| Formula | Space group | Functional | Cell volume per atom [Å^3/atom] |
|---|---|---|---|
| SiGe | P6_3/mmc | r2SCAN meta-GGA | 17.8 |